DFT (r2SCAN) gives BaPd2Sb2 [P4/nmm] an atomic volume of 24.6 Å^3/atom.
hybrid DFT (HSE06) gives Au₈(AsO₄)₇(PO₄) [C2, monoclinic] an atomic volume of 15.8 Å^3/atom.